Calculated properties

Crystal	System	Method	Remark	Change in adsorption energy from the clean surface (positive if weaker) [eV]
OH adsorbed on Mo(321) precovered with 2.4 (Cp) per nm²	1.67 nm² cell	r2SCAN+rVV10//rev-vdW-DF2	the same calculation in rev-vdW-DF2 missed its lab check on clean surfaces; the layer rearranges into a lower form than its reference; the clean surface's cell may differ in width	0.20
RuCl2(CO)3(ads) on O-precovered Ru(0001) with an O areal density of 10.1 × 10^14 cm⁻²	simulation cell of 1.59 nm² in the surface plane	r2SCAN+rVV10//rev-vdW-DF2	the same calculation in rev-vdW-DF2 missed its lab check on clean surfaces; an adsorbed state may be short-lived; it may split as it lands; the clean surface's cell may differ in width; it binds differently on the clean surface	2.22